Calculated properties

1. Sb2InGaS6 in R3: HSE volume 24 Å³ per atom